Simulation summary

tetragonal Pd2AgGa (P4/mmm) was studied in r2SCAN+rVV10 (remark: doubtful: it includes the strain energy of another functional's geometry), where its formation energy from the elements equals -0.46 eV per atom. cubic Au2ZnGe (Fm-3m) was studied in SOGGA (remark: without LO-TO splitting), where its top zone-centre optical mode equals 122 1/cm. GaAl2As2Sb (Imm2) (+3.6% biaxial strain in the (010) plane) was studied in LDA, where its strain energy equals 25.88 meV atom⁻¹ and its mean in-plane stress (negative in compression) equals 4.712 GPa. trigonal MgZn7O8 (P3m1) ((0001) in-plane biaxial strain of +3%) was studied in PBEsol (remark: without LO-TO splitting), where its top zone-centre optical mode equals 515 1/cm. Within AM05, cubic Pt4AlGa3Ge4 (P-43m) is found to have a mean density of states in a window of roughly ±0.4 eV centred on E_F of 0.346 states/eV per atom and an energy relative to the composition-weighted average of PtGaGe and PtAlGe in their F-43m forms of -0.665 meV atom⁻¹. Au4Al3 (I4/mmm) was studied in r2SCAN, where its formation energy from the elements equals -0.36 eV per atom. rhombohedral MgZn2WO6 (R3) was studied in r2SCAN, where its C13 equals 91.37 GPa, its C33 equals 249.8 GPa, its C44 equals 69.74 GPa, its ν_VRH equals 0.288, its polycrystalline longitudinal sound velocity equals 6.191 km s⁻¹ and its polycrystalline transverse sound velocity equals 3.376 km s⁻¹. Within PET-MAD-S 1.6 (machine-learned potential), tetragonal Ag2CuZn (P4mm) is found to have a bulk modulus of 96 GPa.